Computed values

lanthanum-substituted HfO2 in the ferroelectric o-phase (Pca21) with a cation doping level of 6.25%, a compensating vacancy concentration of 1.56% of O sites and sequential dopant filling of adjacent (001) cation layers, fully relaxed Hf30La2O63 supercell; r²SCAN+rVV10; mean Bader charge of La: 2.10 e; mean Bader charge of Hf: 2.73 e; mean Bader charge of O: -1.36 e
alpha-quartz SiO2 (space group P3_221, trigonal), C_Si–Cu_i pair, minimum-energy configuration at every charge state; DFT-r2SCAN (remark: the supercell may bias an open shell's anisotropy; not checked against measurements); slope of the formation energy with tensile biaxial strain in the (001) plane (charge +2, Fermi level at the valence band top): 26 meV/%; slope of the formation energy with tensile strain under uniaxial stress along [100] (charge +2, Fermi level at the valence band top, minimum over orientations): -15 meV/%; slope of the formation energy with tensile strain under uniaxial stress along [100] (charge +2, Fermi level at the valence band top, maximum over orientations): 39 meV/%
a-InGaZnO4 obtained at a quenching rate of 270 K ps⁻¹, In atom (bonded to 6 O; 3.03 Å from the defect) at an O vacancy holding two H (charge 0; as two H on metals; the missing O was bonded to 1 In, 1 Ga and 2 Zn; nearest metals Ga at 1.8 Å, Zn at 2.0 Å, In at 2.2 Å, Zn at 2.3 Å and In at 3.6 Å); HSE06 on r²SCAN geometries (remark: such values missed their lab check, which had only other elements; a learned potential made the glass); quadrupole coupling C_Q of ¹¹⁵In: 175 MHz
rutile-type TiO2 with 1 substitutional In on the Ti sublattice and 1 interstitial Li per 8-formula-unit cell, most stable of the configurations tested, unstressed P1 structure, axes as in ideal rutile with a ≤ b; PBEsol on r²SCAN+rVV10 geometries (remark: not checked against measurements); mean Born effective charge of O along a: -2.65 e; mean Born effective charge of O along b: -2.84 e; mean Born effective charge of O along c: -3.35 e; mean Born effective charge of Li along a: 0.94 e; mean Born effective charge of Li along b: 1.13 e; mean Born effective charge of Li along c: 0.89 e
Al2Pt (space group Fm-3m, cubic), CaF2-type, under uniaxial tensile stress along [111]; DFT-r2SCAN (remark: past the first instability in r2SCAN); true tensile stress (at 32.5% tensile strain): 18.6 GPa; true tensile stress (at 35% tensile strain): 18.3 GPa; true tensile stress (at 37.5% tensile strain): 17.3 GPa
diamond cubic Si (space group Fd-3m), In on Si's site, charge 0, spin 1/2, about Cs symmetry, nucleus: Si with 4 Si at 2.34 to 2.36 Å, 6.16 Å from the atom with the most spin; PBEsol on HSE06 geometries (remark: the cell is far too small for this state; the isotropic part lacks core polarization); isotropic ²⁹Si hyperfine coupling a: -1.81 MHz; axial ²⁹Si hyperfine coupling b (A∥ = a + 2b): -2.32 MHz
Mo(CO)(NO)⁻ + CO channel of dissociative attachment to Mo(CO)2(NO) in the gas phase; PBE0-D3(BJ)//ωB97X-D3(BJ) (remark: not checked against measurements); thermochemical threshold energy at 0 K: 0.61 eV
gas-phase reaction CH3C(CH2)NH2 → CH2CCH2 + NH3; ωB97M(2)//PBE0-D3(BJ) (remark: not checked against measurements); reaction enthalpy at 298 K: 133.8 kJ/mol
hexagonal GaN (P63mc) in which Se substitutes for 1.39% of the N (dopant concentration 6.1×10²⁰ cm⁻³), periodic neutral impurities, r2SCAN lattice of the undoped host, spin-orbit coupling neglected; TASK on r²SCAN geometries (remark: not checked against measurements); shift of the valence band edge on doping (aligned at the host's cores): -0.010 eV; spectral weight kept by the valence band edge: 99 %; share of the valence band edge on Se: 0.9 %; shift of the conduction band edge on doping (aligned at the host's cores): -0.030 eV; spectral weight kept by the conduction band edge: 98 %; share of the conduction band edge on Se: 0.4 %
Nb–La pair (neutral atoms, isolated), lowest state identified, atoms colliding head-on, vs. initial relative kinetic energy; scalar-relativistic MP2 (remark: not checked against measurements; far from CCSD(T), as second order isn't enough); distance of closest approach (at 3 eV): 1.774 Å; distance of closest approach (at 10 eV): 1.654 Å
gaseous NbO(OMe), name: methoxooxoniobium; B2GP-PLYP-D3(BJ)//ωB97X-D3(BJ) (remark: not checked against measurements); vertical ionization energy: 7.04 eV; adiabatic ionization energy: 6.82 eV; vertical electron affinity: 0.78 eV
Cl atom elimination upon electron attachment to isolated SnCl4(OH2) yielding SnCl3(OH2)⁻ as fragments held weakly together; r²SCAN-D4//ωB97X-D3(BJ) (remark: not checked against measurements); thermochemical threshold energy at 0 K: -0.62 eV
Ca/Hf co-substituted wurtzite GaN with cation-site fractions of 16.7% Ca and 16.7% Hf, (0001) film, +2% biaxial strain, one Ga32Ca8Hf8N48 SQS, single-domain; DFT-r2SCAN (remark: not checked against measurements); elastic constant C11: 227 GPa; elastic constant C12: 106 GPa; elastic constant C13: 99 GPa; elastic constant C33: 190 GPa; elastic constant C44: 75 GPa
yttrium- and tantalum-codoped HfO2, space group Pbcn (No. 60), cation-site fractions 6.25% Y and 6.25% Ta, no applied stress, one SQS realization with cell contents Hf28Y2Ta2O64; DFT-PBEsol (remark: not checked against measurements); energy relative to the polar Pca21 phase: 58.0 meV per formula unit
Mo(110)-supported Mo5 cluster, no reaction with the surface; r²SCAN+rVV10 (remark: this method missed its lab check); energy of the heaped or upright form less the flat-lying form: 1.61 eV
Al3Zr3C5 (space group P6_3/mmc, hexagonal), structure optimized with r2SCAN; PBEsol + Boltzmann transport with a constant mean free path (remark: the same calculation in r2SCAN missed its lab check; so anisotropic that a polycrystal's value can lie far from the mean; numerically unsure, as it hardly conducts in one direction); ordinary weak-field Hall coefficient at 295 K (negative if electron-like) (field along a): -4.64 ×10⁻¹⁰ m³/C; ordinary weak-field Hall coefficient at 295 K (negative if electron-like) (field along c): -6.19 ×10⁻¹⁰ m³/C; ordinary weak-field Hall coefficient at 295 K (negative if electron-like) (averaged over directions): -5.16 ×10⁻¹⁰ m³/C
In-Ga-O in the amorphous phase (In:Ga at. ratio 1:1), O atom (bonded to 2 In and 2 Ga at 1.91 to 2.16 Å), sample 3, generated by quenching, no defect introduced; LAK on r²SCAN geometries (remark: such values missed their lab check; a learned potential made the glass); quadrupole coupling C_Q of ¹⁷O: 2.36 MHz
amorphous 10:1:1 indium-gallium-zinc oxide, O atom (bonded to 3 In at 2.10 to 2.12 Å), sample 4, generated by quenching, no defect introduced; DFT-r2SCAN (remark: such values missed their lab check; a learned potential made the glass); quadrupole coupling C_Q of ¹⁷O: 4.87 MHz; field-gradient asymmetry η: 0.09
a-Al2O3 with a surface OH coverage of 7.2 per nm², reaction O-H* + Mo(NtBu)2(NMe2)2 → O-Mo(NtBu)2(NMe2)* + HNMe2 (Mo(NtBu)2(NMe2)2 = bis(tert-butylimido)bis(dimethylamido)molybdenum) at a full inhibitor layer of butylphosphonic acid (bound by BuPO3H2 + OH* → PC4H10O3* + H2O; 5.4 per nm²), less one molecule per cell,, supercell area of 1.11 nm²; r²SCAN+rVV10 (remark: not checked against measurements; crowded by its periodic images; from a constrained structure, not a true saddle; one patch of a glass that a learned potential made; the reference layer relaxed to a lower form; the slab has a lower form); activation barrier (from the adsorbed state): 8.42 eV
reaction Ru(EtCp)2(g) + 5/2 CH3OH(g) → Ru(s) + 7 C2H4(g) + 5/2 CO(g); RPBE//rev-vdW-DF2 (remark: this method missed its lab check, putting depositions too far uphill); electronic reaction energy: 4.56 eV; reaction free energy with each gas at 1 bar (200 °C): -0.81 eV; reaction free energy with each gas at 1 bar (300 °C): -1.80 eV; reaction free energy with each gas at 1 bar (400 °C): -2.78 eV
amorphous WO3 with an OH density of 4.1 nm⁻², as a model of native W oxide, reaction O-H* + HfCp(OMe)3 → O-Hf(C5H5)(OMe)2* + MeOH (HfCp(OMe)3 = (cyclopentadienyl)trimethoxohafnium), 1.46 nm² periodic slab, gas held at 10 Pa; transition-state theory on optB88-vdW//r²SCAN+rVV10 (remark: r2SCAN+rVV10 missed its lab check on sticking probabilities; an upper limit; no saddle was found; one patch of a glass that a learned potential made); log10 of the reaction probability per collision (250 °C): 0.0
an adlayer of CN on Si-terminated HfSi(210) (axes b < c < a), 1.07 nm² cell; rev-vdW-DF2; work function (5.6 per nm²): 6.12 eV; mean Bader charge per adsorbate (5.6 per nm²): -0.93 e; work function (13.1 per nm²): 8.05 eV; mean Bader charge per adsorbate (13.1 per nm²): -0.87 e
wurtzite AlN (space group P6_3mc, hexagonal), Cl_N, charge -1, spin 1/2, about Cs symmetry, nucleus: Cl with 4 Al at 2.10 to 2.36 Å, part of the defect, 2.31 Å from the atom with the most spin; PBEsol on HSE06 geometries (remark: the sign means little, as η is near 1); quadrupole coupling eQVzz/h of ³⁵Cl: -1.77 MHz
Cl_O in amorphous In-Ga oxide (In:Ga = 1:2), at an O site with original bond lengths of 1.84 and 1.88 Å (Ga–O) and 2.17 Å (In–O), E_F at the CBM, relative to ½Cl2 and ½O2; DD-PBE0 (remark: a learned potential made the glass; not checked against measurements; one site in one model); formation energy (charge +1): 2.69 eV
H-covered InP(001)-2×2, reaction AsH3(g) + H* → AsH2* + H2(g) (exchange with a surface group; the molecule's H atom bonds to the surface group's H atom, and the rest of the molecule stays on the surface) at a surface P atom, one H on each dimer, 1.39 nm² cell; r²SCAN+rVV10; H-H distance at the transition state (a bond that the reaction forms): 0.87 Å; As-H distance at the transition state (a bond that the reaction breaks): 1.99 Å; P-H distance at the transition state (a bond that the reaction breaks): 1.94 Å; lower bound on the transition state's imaginary frequency: 212 cm-1
clean W(110), reaction HfCl4 → HfCl3* + Cl* at a full inhibitor layer of butyl(dimethylamino)dimethylsilane (bound by SiMe2(nBu)(NMe2) → SiC8H20N* + ½ H2; 2.0 per nm²), 1.48 nm² periodic slab, gas held at 10 Pa; transition-state theory on optB88-vdW//r²SCAN+rVV10 (remark: not checked against measurements; from a constrained structure, not a true saddle; the inhibitors move aside, over an unknown barrier; the product can fall back, so it assumes a further step that takes 1 s; the top may be a constrained point on the way into the layer; with estimated vibrations); log10 of the net rate per site in s⁻¹, ignoring competing reactions (150 °C): 1.8; log10 of the net rate per site in s⁻¹, ignoring competing reactions (250 °C): -1.2; log10 of the net rate per site in s⁻¹, ignoring competing reactions (350 °C): -3.2
third intermediate in the aqueous cleavage of the Si-O bond of SiF3-OGe(OH)3 (a cluster model of SiGe's oxide) by HF with H3O⁺, 3 further explicit waters, etchant at 1 mol/L, its parts already together, associative path; at this point: adduct; ωB97M-V/SMD//B3LYP-D4; Si-O Wiberg bond order (bond to the leaving group): 0.40; intrinsic atomic orbital charge on the central Si: 2.01 e; intrinsic atomic orbital charge on the leaving O: -0.79 e
perovskite KNbO3, stress-free, space group R3m, pseudocubic axes a ≤ b ≤ c, single domain at 0 K and fixed strain; r²SCAN+rVV10 with PBEsol's Born charges and ε∞ (remark: this method missed its lab check; the cell is polar, so this may be a frozen ferroelectric's response; one mode may be slightly unstable); permittivity between fields of ±1 MV/cm (along c): 44.7; polarization induced by 1 MV/cm (along c, in the stiffer sense): 3.20 μC/cm²; energy density stored at 1 MV/cm (along c, in the stiffer sense): 1.53 J/cm³; polarization induced by 1 MV/cm (along c, in the softer sense): 4.55 μC/cm²; energy density stored at 1 MV/cm (along c, in the softer sense): 2.45 J/cm³
ferroelectric TaLiO3 (space group R3c, rhombohedral), Sn_Ta; DFT-r2SCAN; distance from the Sn atom to its nearest neighbour, O (charge +3): 1.94 Å; displacement of the Sn atom from the lattice site (charge +3): 0.31 Å; distance from the Sn atom to its nearest neighbour, O (charge 0): 2.00 Å; displacement of the Sn atom from the lattice site (charge 0): 0.12 Å; distance from the Sn atom to its nearest neighbour, O (charge -1): 2.01 Å; displacement of the Sn atom from the lattice site (charge -1): 0.03 Å
amorphous 1:3:6 indium-gallium-zinc oxide, Ga atom (bonded to 4 O; 2.78 Å from the defect) at interstitial H (charge +1; as a hydroxyl; nearest metals Zn at 2.5 Å, Zn at 2.7 Å, In at 2.7 Å, Zn at 2.7 Å and Ga at 2.8 Å); HSE06 on r²SCAN geometries (remark: such values missed their lab check; a learned potential made the glass; includes a lasting rearrangement of the glass); quadrupole coupling C_Q of ⁷¹Ga: 22.5 MHz
vapor-phase conversion of MoCl4 and BH3 into MoHCl3 and BH2Cl by exchange of ligands; r²SCAN-D4//ωB97X-D3(BJ) (remark: not checked against measurements); reaction enthalpy at 298 K: 10.6 kJ/mol
NiTe (space group R-3m, rhombohedral); r²SCAN + Boltzmann transport with electron-phonon scattering (remark: this method missed its lab check on Hall coefficients for a constant mean free path; without dispersion, so weakly bound layers or chains may lie too far apart); ordinary weak-field Hall coefficient at 295 K (negative if electron-like) (field along a): 1.65 ×10⁻¹⁰ m³/C; ordinary weak-field Hall coefficient at 295 K (negative if electron-like) (field along c): 3.68 ×10⁻¹⁰ m³/C; ordinary weak-field Hall coefficient at 295 K (negative if electron-like) (averaged over directions): 2.33 ×10⁻¹⁰ m³/C; phonon-limited Hall mobility at 295 K (from the means over directions): 9.8 cm²/(V s)